r2SCAN run on Sc3Sn (P6_3/mmc) finished: energy of formation = -0.5 eV per atom
r2SCAN run on Sr5Ge2N6 (P2_12_12_1) finished: energy of formation = -0.8 eV per atom
r2SCAN+rVV10 run on CsKS (P4/nmm) finished: energy of formation = -1.3 eV per atom
r2SCAN+U run on La4NiMnTi2O12 (P-1) finished: energy of formation = -3.3 eV per atom
r2SCAN run on BiMg2O4 (C2/m) finished: energy of formation = -2.0 eV per atom
r2SCAN run on La2MgTiO6 (P21/c) finished: energy of formation = -3.6 eV per atom
HSE06 run on Li3Ti2V3O10 (P-1) finished: energy of formation = -2.8 eV per atom
HSE06 run on Na2AsS3 (C2/m) finished: energy of formation = -0.8 eV per atom
r2SCAN run on RbCaSb (P4/nmm) finished: energy of formation = -1.0 eV per atom
r2SCAN+rVV10 run on Eu7Er8TaTe16 (R-3m) finished: energy of formation = -1.6 eV per atom
r2SCAN+rVV10 run on Ru5Rh7 (Amm2) finished: energy of formation = 0.0 eV per atom
r2SCAN+U run on Rb2WF6 (I4/mmm) finished: energy of formation = -2.9 eV per atom
r2SCAN run on RhPd2 (P-3m1) finished: energy of formation = 0.1 eV per atom
r2SCAN run on BaPt2Zn9 (I41/amd) finished: energy of formation = -0.4 eV per atom
r2SCAN+rVV10 run on Hg5Tl7 (C2/m) finished: energy of formation = 0.0 eV per atom
HSE06 run on SrGa2B2O7 (Cmcm) finished: energy of formation = -2.5 eV per atom
r2SCAN run on Ba3SrNb2O9 (P6_3/m) finished: energy of formation = -3.2 eV per atom
r2SCAN run on Fe7Co4Ga (Cmmm) finished: energy of formation = -0.2 eV per atom
r2SCAN run on Zr2Au3Al4 (Cmce) finished: energy of formation = -0.6 eV per atom
r2SCAN+rVV10 run on In2Zr3Te6 (C2/m) finished: energy of formation = -0.8 eV per atom
HSE06 run on Cu2O (Pn-3m) finished: energy of formation = -0.5 eV per atom [lab value: formation enthalpy -170.7 kJ/mol (cuprite, 298.15 K)]
r2SCAN run on SrMg15B144N16 (R3m) finished: energy of formation = -0.4 eV per atom
r2SCAN run on Y5In3 (P63/mcm) finished: energy of formation = -0.5 eV per atom
PBE0 run on orthorhombic Lu2Mo3O12 finished: energy of formation = -2.6 eV per atom
r2SCAN run on Cu6TaNbS8 (P-4m2) finished: energy of formation = -0.7 eV per atom
r2SCAN+U+rVV10 run on Ba2CuScO4 (P4/mmm) finished: energy of formation = -2.9 eV per atom
r2SCAN run on Er2Ni3In5 (Cmc2_1) finished: energy of formation = -0.4 eV per atom
r2SCAN run on Bi3Ta13O36 (P1) finished: energy of formation = -2.8 eV per atom
r2SCAN run on Zr4FeZn3 (P4/mmm) finished: energy of formation = -0.3 eV per atom
r2SCAN run on CuCd2GaTe4 (I-4) finished: energy of formation = -0.4 eV per atom
r2SCANh run on BaZn2O3 (Immm) finished: energy of formation = -2.0 eV per atom
r2SCAN run on Ta3WRu (Cmcm) finished: energy of formation = -0.3 eV per atom